Pt7Rh2La3 (C2/m, no. 12), neutral xenon interstitial (Xe_{i}), 36-atom simulation cell by DFT-r2SCAN → DOS near EF (about ±0.4 eV) 0.686 states/eV per atom
SnSi3CGe3 (R3m, no. 160) by DFT-r2SCAN → formation energy 0.2 eV per atom
Ga5IrSc3 (P31m, no. 157) by DFT-r2SCAN → lattice parameter along the a axis 6.635 Å, cell parameter along the c axis 4.098 Å
ErSeI (Pmmn, no. 59), freestanding sheet, 1-layer slab by rVV10 (remark: not the ground state) → valence band maximum below the vacuum level 6.2 eV